1. ordered Ga<sub>0.8</sub>Al<sub>0.2</sub>P [Imm2, No. 44]: GFN1-xTB (tight binding) elastic Debye temperature 396.7 K